DFT results

CdIn2GeAs4 in I-42m, (100) surface, 9.0 Å film by PBEsol+D3 (remark: doubtful: it includes the strain energy of another functional's geometry) => surface energy 1.1 J/m^2
Na4UO5(001) slab in I4/m, film 6.9 angstroms in thickness by hybrid DFT (HSE06) => ionization energy 4.8 eV
Ti3Fe2Pd in P4/mmm, (110) surface, 6.1 Å film by MACE-MPA-0 (machine-learned potential) => surface energy 2.1 J/m^2
MgAg2SiS4(100) slab in I-42m, film 13.7 angstroms in thickness by r²SCAN+D3(BJ) => surface energy 1.0 J/m^2
GaTaO4 in C2/m by mTASK => computed Eg (direct) 5.204 eV
Y6CSe5 in C2/m, (010) surface, 11.9 Å film by DFT (PBEsol) => mean density of states in a window of roughly ±0.2 eV centred on EF 0.607 states/eV per atom
anti-Ruddlesden-Popper Sr4Sb2O in I4/mmm by DFT (PBEsol) => conduction-band effective mass 0.20 m_0
NaMg2AlS4 in I-42m, (100) surface, 6.0 Å film by r²SCAN+rVV10 => ionization energy 6.0 eV
La2YRhPd2Sn3 in Amm2 by r²SCAN+SOC (remark: doubtful: it includes the strain energy of another functional's geometry) => E_f -1.0 eV atom⁻¹
Hf2Zr2WC5 in R3m, substitutional Mo impurity at the Hf site (site 2 of 2), 1-in-6 replacement by mBEEF (remark: doubtful: the cells may differ in a second way, such as a distortion that only some of them made, so their differences needn't come from the stated change) => mean density of states in a window of roughly ±0.4 eV centred on EF 0.244 states/eV per atom
HfZrNbS6 in P312, two-dimensional crystal, 4-layer slab by HSEsol => mean density of states in a window of roughly ±0.2 eV centred on EF 0.391 states/eV per atom
HfTiO4 in P-421m, substitutional Cl impurity at the O site (next to 2 Hf and 1 Ti), 1-in-16 replacement by mBJ => computed largest energy gap near the Fermi level 2.869 eV, computed ε(lowest unoccupied) − ε(highest occupied) 0.161 eV; vs experimental value: HfTiO4 (orthorhombic, Pbcn): optical gap 3.42 eV (nanostructure, nanocrystalline sputtered film, allowed indirect transition, optical transmission)
Mg3ZnCd2S3Se3 in Cm by hybrid DFT (HSE06) => density ρ 3.886 g cm⁻³, average nearest-neighbour interatomic distance 2.468 Å, unit-cell parameter a 15.23 Å, unit cell dimension b 4.128 Å, c-axis length 9.800 Å, angle between the a and c axes of the conventional cell 105.0 deg
A15 Nb3Pt, substitutional Cr impurity at the Nb site, 1-in-24 replacement by r²SCAN+rVV10 => substitution energy 0.6 eV
InAu2SbBi2 in R3m, (11-20) surface, 7.1 Å film by mBEEF => workfunction 4.5 eV
Ti2STe3 in Pm, sheet, 1 layer by rVV10 (remark: doubtful) => workfunction 5.0 eV
Ag6ZnSn2 in Immm, (110) surface, 8.5 Å film by DFT (r2SCAN) => surface energy 0.5 J/m^2
Mg2MnCl6, substitutional S impurity at the Cl site (next to 1 Mg and 2 Mn) in a sheet, 1-in-18 replacement by r²SCAN+rVV10 (remark: doubtful) => ionization energy 6.2 eV
Si3C2Ge(100) slab in Pmn21, film 6.2 angstroms in thickness by hybrid DFT (HSE06) (remark: doubtful: this k-mesh is coarse for a metal) => ionization energy 5.2 eV
PtNi5(110) slab in P4/mmm, film 3.6 angstroms in thickness by hybrid DFT (HSE06) (remark: doubtful: the run may have ended in a false, metastable or unconverged electronic or spin state) => workfunction 4.8 eV
Ba2La4Sb3O2 in I4/mmm by BEEF-vdW (remark: doubtful: it includes the strain energy of another functional's geometry) => E_f -1.8 eV atom⁻¹
beta-RbSiH3(110) slab, film 14.0 angstroms in thickness by HISS+SOC => CBM depth below vacuum 1.4 eV
TiNbZn4 in F-43m by hybrid DFT (HSE06) => mean density of states in a window of roughly ±0.4 eV centred on EF 0.771 states/eV per atom
SnSi2Ge3(110) slab in C2/m, d_slab = 7.9 Å, hydrogen termination by HSEsol => computed Eg (direct) 1.756 eV
Mg2Rh, (110) film, about 11 Å thick by DFT (LDA) => workfunction 4.2 eV
CaZr2Ir2 in Fmmm by DFT (r2SCAN) => mean density of states in a window of roughly ±0.4 eV centred on EF 0.634 states/eV per atom
GaAl3P3As, (11-20) film, about 10 Å thick (on the ordered crystal's own axes) by hybrid DFT (HSE06) => computed Eg (direct) 2.513 eV
Ag6Mo2O7F3Cl in P3m1, neutral O vacancy (site 1 of 3), 38-atom cell by evGW0@r²SCAN => computed largest energy gap near the Fermi level 3.241 eV, computed ε(lowest unoccupied) − ε(highest occupied) 3.241 eV
Ge2STe(110) slab in P21/m, film 9.9 angstroms in thickness by HSEsol+SOC => ionization energy 5.4 eV
GeSi11C2 in R3m, O substituting for C (site 1 of 2), 1 in 6 by GFN1-xTB (tight binding) => mean density of states in a window of roughly ±0.4 eV centred on EF 0.210 states/eV per atom
CaTeO4 in Pbcn, substitutional Cu impurity at the Ca site, 1-in-8 replacement by r²SCAN+D3(BJ) => M_tot per cell 1 μB, maximum spin magnetic moment on a single atom 0.712 μB
chalcopyrite ZnSnN2, substitutional P impurity at the N site, 1-in-16 replacement by DFT (PBEsol) => substitution energy 0.9 eV